Calculated properties

| crystal | functional | remark | result |
|---|---|---|---|
| substitutional N on one Te site with an adjacent Te vacancy on the opposite side of free-standing monolayer 2H-MoTe2 | rev-vdW-DF2 | - | most stable charge state for E_F at midgap 0.00 e |
| oxygen adatom defect on an unsupported buckled honeycomb arsenic monolayer | dielectric-dependent range-separated hybrid r2SCAN | - | most stable charge state for E_F at midgap 0.00 e; only thermodynamically stable charge state 0.00 e |
| GaSe (monolayer, free-standing), defect: V_Se | dielectric-dependent range-separated hybrid r2SCAN | - | most stable charge state for E_F at midgap 0.00 e; stable charge state, max. 2 e; smallest stable q (signed) -2 e |
| in-layer N interstitial defect in free-standing ML 2H-MoS2 | rev-vdW-DF2 | - | most stable charge state for E_F at midgap 0.00 e |
| C on S's site in free-standing monolayer 1T-PtS2 | dielectric-dependent range-separated hybrid r2SCAN | - | most stable charge state for E_F at midgap 0.00 e; stable charge state, max. 1 e; smallest stable q (signed) -1 e |
| interstitial Co inside the layer in free-standing monolayer 1T-PtSe2 | rev-vdW-DF2 | - | most stable charge state for E_F at midgap 0.00 e |
| substrate-free 1L 2H-WSe2 with one Ge adatom | dielectric-dependent range-separated hybrid r2SCAN | - | most stable charge state for E_F at midgap 0.00 e; stable charge state, max. 2 e; smallest stable q (signed) 0.00 e |
| tin atom replacing selenium in a free-standing 2H-MoSe2 monolayer | dielectric-dependent range-separated hybrid r2SCAN | a charge is only barely stable | most stable charge state for E_F at midgap 0.00 e; stable charge state, max. 1 e; smallest stable q (signed) -2 e |
| adsorbed O atom on suspended monolayer GeSe with the puckered, black-phosphorus-like structure | HSE06 | - | most stable charge state for E_F at midgap 0.00 e; stable charge state, max. 0.00 e; smallest stable q (signed) -2 e |
| Zr monovacancy in a freestanding 1T-phase ZrSe2 monolayer | rev-vdW-DF2 | - | most stable charge state for E_F at midgap 0.00 e |
| Cr_Mo in free-standing monolayer MoSi2N4 | dielectric-dependent range-separated hybrid r2SCAN | - | most stable charge state for E_F at midgap 0.00 e; stable charge state, max. 1 e; smallest stable q (signed) -1 e |
| Te on S's site in free-standing monolayer 1T-SnS2 | r2SCAN+rVV10 | a further charge may be stable | most stable charge state for E_F at midgap 0.00 e |